Computed values

amorphous InGaZnO4 (cooled at 270 K/ps), Ga atom (bonded to 3 O; to 4 O without the defect; 1.80 Å from the defect) at an O vacancy (charge 0; the missing O was bonded to 2 Ga and 1 Zn; nearest metals Zn at 1.6 Å, Ga at 1.8 Å, Ga at 1.8 Å, Zn at 3.2 Å and In at 3.4 Å) / HSE06 on r2SCAN geometries (remark: such values missed their lab check; a learned potential made the glass) / ⁷¹Ga C_Q: 15.8 MHz
a-In–Ga–Zn–O with cation ratio In:Ga:Zn = 10:1:1, O atom (bonded to 2 In, 1 Ga and 1 Zn; 3.99 Å from the defect) at interstitial H (charge -1; as a hydroxyl; nearest metals In at 2.6 Å, In at 2.7 Å, In at 2.7 Å, In at 2.8 Å and In at 2.9 Å) / r2SCAN (remark: such values missed their lab check; a learned potential made the glass; it may ionize in a larger cell; metals trap two of the electrons, and in HSE06 such forms are almost never as stable as charge +1) / ¹⁷O C_Q: 3.64 MHz / EFG asymmetry parameter η: 0.80
the Σ49 (9-14)[11-2] symmetric tilt grain boundary in fcc Cu / r2SCAN (remark: this method missed its lab check) / grain boundary formation energy: 1.033 J/m² / area-normalized excess volume: 0.30 Å
gas-phase dissociative ionization e⁻ + nPrCOOH → CH3CH2CHC(O)OH⁺ (rearranged) + H + 2 e⁻, parent molecule: butyric acid / r2SCAN-D4//ωB97X-D3(BJ) / thermodynamic energy threshold E$_{thr}$ at 0 K: 10.44 eV
cubic TiN in Fm-3m, cubic, freestanding NW (wire axis ∥ [110], D = 0.57 nm), 8 atoms per repeat, as Ti4N4 / PBEsol on rescaled r2SCAN geometries / largest local magnetic moment on any atom: 0.54 μB / minimum local magnetic moment (negative if antiparallel to the largest): -0.54 μB / net magnetic moment per 8-atom cell (sum of atomic moments): 0.00 μB
2H-WSe$_2$, H$_\text{i}$ center / r2SCAN+rVV10 / number of unpaired spins in charge state +1: 0.0 / number of unpaired spins in charge state 0: 1 / number of unpaired spins in charge state -1: 0.0 / H site-projected magnetic moment inside the PAW augmentation sphere, defect charge 0: 0.00 μB
free-standing (111) slab of polar orthorhombic (Pca21) ZrO$_2$ with 5 cation layers, polar axis c, with 4 × (O replaced by NH) on each face per 46 Å² cell / one-shot HSE06 on r2SCAN+rVV10 orbitals and geometries (remark: not checked against measurements; sensitive to the arrangement of H; the k-mesh can miss a band edge) / ionization energy (IE) of the surface toward which the polarization points: 4.65 eV / VBM depth below the vacuum level of the negative polar face: 5.92 eV / E$_{vac}$ − E$_{CBM}$ at the positive polar face: 0.80 eV / depth of the conduction band minimum below the vacuum level of the negative polar face: 2.08 eV / calculated band gap E$_g$ (counting any surface states): 3.85 eV
Cl/Si$_{0.5}$Ge$_{0.5}$(100)-(2×1) at a coverage of one Cl on each dimer atom, etch step (*Ge)SiCl3 → *GeCl + SiCl2(g) (SiCl2 leaving; once the site has reacted with 2 Cl2), at the Si that starts bonded to Cl at 2.07, Cl at 2.07, Cl at 2.08, Cl at 2.69 and Ge at 2.55 Å, whose 2.07 Å bond breaks, whose 2.55 Å bond breaks, 1.22 nm² cell / HSE06-D3(BJ)//r2SCAN+rVV10 with a ωB97M-V cluster correction (remark: r2SCAN+rVV10 missed its lab check on barriers; includes the strain of a crowded layer; one random arrangement of the alloy; other bonds change too) / overall reaction barrier, taken as the greatest climb from any state to a later one on the energy profile including desorption: 1.20 eV